Crystal & Symmetry & Case & Theory & Remark & Result \\
\hline
SrY2F8 & P4/mmm & S substituting for F, 1 in 24 & HSE06 & - & ΔE$_{sub}$ 5.84 eV \\
GeMoO$_2$ & R$\bar{3}$m, rhombohedral & (11$\bar{2}$0) surface plane, thickness t = 8.4 Å & r2SCAN+rVV10 & - & work function 3.76 eV \\
BaCdAsF & P4/nmm & (100) surface, 13.1 Å film & PBEsol & - & ionization potential (IP) 3.55 eV \\
HfMg$_3$N$_6$Ti$_2$ & C2/m, monoclinic & (010) surface plane, thickness t = 13.8 Å & PET-OMAD-S+D3(BJ) (machine-learned potential) & - & surface energy σ 3.27 J m⁻² \\
N$_8$ScZr$_6$ & Fm$\bar{3}$m, cubic & - & MS-PBEl & doubtful & electronic density of states near the Fermi level (within about 0.4 eV) 0.167 states/eV per atom \\
C$_5$Ta$_3$W$_2$ & Immm, orthorhombic & (001) surface plane, thickness t = 15.5 Å & r2SCAN & - & surface energy σ 2.55 J m⁻² \\
O$_4$Sn$_2$Ti & P4$_2$/mbc, tetragonal & - & r2SCAN & doubtful: it includes the strain energy of another functional's geometry & ΔE$_f$ -2.24 eV/atom \\
AsMnNb & P$\bar{6}$2m, hexagonal & - & PET-OMat-S (machine-learned potential) & not the ground state & average volume per atom 14.9 Å³ per atom \\
AlIrTh & P31m, trigonal & Fe replacing Ir (Fe$_{Ir}$) (next to 3 Al and 6 Th), substituted fraction x = 1/9 & LDA & doubtful: it includes the strain energy of another functional's geometry & ΔE$_{sub}$ 1.73 eV \\
LaNi$_6$Si$_4$ & P$\bar{6}$m2, hexagonal & In replacing Si (In$_{Si}$) (9-fold site), substituted fraction x = 1/12 & r2SCAN & - & unit-cell edge length a 6.663 Å; lattice constant c 3.815 Å; average distance from the dopant site to its 9 nearest neighbors 2.553 Å; change in cell volume per atom 2.659 % \\
Mg3MoO6 & R3 & - & PBEsol & - & unit-cell edge length a 5.131 Å; lattice constant c 13.79 Å \\
NaAl11N12 & P1 & middle pair & PBEsol & - & M$_{tot}$ per cell 4 μB; largest atomic spin magnetic moment 0.332 μB \\
C40 tantalum disilicide & P6$_4$22, hexagonal & Au replacing Ta (Au$_{Ta}$), 5.56% Au doping & r2SCAN+SOC & - & electronic density of states near the Fermi level (within about 0.4 eV) 0.286 states/eV per atom \\
AlNb$_2$V$_3$ & R$\bar{3}$m, rhombohedral & W replacing vanadium (W$_{V}$), substituted fraction x = 1/12 & r2SCAN & - & ΔE$_{sub}$ 0.01 eV \\
Ag$_4$Lu & I4/m, tetragonal & (110) surface plane, thickness t = 9.4 Å & r2SCAN+SOC & - & work function 4.18 eV \\
C$_2$CrSc$_2$ & C2/m, monoclinic & (001) surface plane, thickness t = 22.0 Å & r2SCAN & - & surface energy σ 2.13 J m⁻² \\